| Formula | Symmetry | Functional | Result |
|---|---|---|---|
| Y2CuSi3 | Fmmm, orthorhombic | DFT (r2SCAN) | number of electrons in occupied 4d states per Y atom 2.3; normalized first moment of the occupied Y 4d projected density of states about E_F -2.59 eV; number of electrons in occupied 3d states per Cu atom 9.7; normalized first moment of the occupied Cu 3d projected density of states about E_F -4.10 eV; number of electrons in occupied 3p states per Si atom 3.1; normalized first moment of the occupied Si 3p projected density of states about E_F -3.75 eV |
| Ni3Pt3Sn2 | Pmmm, orthorhombic | DFT (r2SCAN) | number of electrons in occupied 3d states per Ni atom 8.9; normalized first moment of the occupied Ni 3d projected density of states about E_F -1.54 eV; number of electrons in occupied 5d states per Pt atom 9.0; normalized first moment of the occupied Pt 5d projected density of states about E_F -3.71 eV; number of electrons in occupied 5s states per Sn atom 1.4; normalized first moment of the occupied Sn 5s projected density of states about E_F -8.41 eV |
| Sc3Co4Ga2 | C2/m, monoclinic | DFT (r2SCAN) | number of electrons in occupied 3d states per Sc atom 1.8; normalized first moment of the occupied Sc 3d projected density of states about E_F -2.04 eV; number of electrons in occupied 3d states per Co atom 7.8; normalized first moment of the occupied Co 3d projected density of states about E_F -2.46 eV; number of electrons in occupied 4s states per Ga atom 1.3; normalized first moment of the occupied Ga 4s projected density of states about E_F -7.32 eV |
| Ti4InSb | C2/m, monoclinic | DFT (r2SCAN) | number of electrons in occupied 5s states per Sb atom 1.5; normalized first moment of the occupied Sb 5s projected density of states about E_F -10.51 eV; number of electrons in occupied 5p states per Sb atom 3.7; normalized first moment of the occupied Sb 5p projected density of states about E_F -3.99 eV |
| half-Heusler LiInGe | - | DFT (r2SCAN) | number of electrons in occupied 5s states per In atom 1.1; normalized first moment of the occupied In 5s projected density of states about E_F -6.55 eV; number of electrons in occupied 5p states per In atom 2.0; normalized first moment of the occupied In 5p projected density of states about E_F -4.08 eV; number of electrons in occupied 4s states per Ge atom 1.3; normalized first moment of the occupied Ge 4s projected density of states about E_F -9.12 eV |
| Y2Au3Zn | Fmmm, orthorhombic | DFT (r2SCAN) | number of electrons in occupied 4d states per Y atom 2.2; normalized first moment of the occupied Y 4d projected density of states about E_F -2.62 eV; number of electrons in occupied 5d states per Au atom 9.6; normalized first moment of the occupied Au 5d projected density of states about E_F -4.88 eV; number of electrons in occupied 3d states per Zn atom 10; normalized first moment of the occupied Zn 3d projected density of states about E_F -7.50 eV |
| La2Ni2Cu | P4/mbm, tetragonal | DFT (r2SCAN) | number of electrons in occupied 3d states per Cu atom 9.7; normalized first moment of the occupied Cu 3d projected density of states about E_F -2.69 eV |
| Fe2Ni | C2/m, monoclinic | DFT (r2SCAN) | number of electrons in occupied 3d states per Fe atom 6.7; normalized first moment of the occupied Fe 3d projected density of states about E_F -2.90 eV; number of electrons in occupied 3d states per Ni atom 8.8; normalized first moment of the occupied Ni 3d projected density of states about E_F -2.63 eV |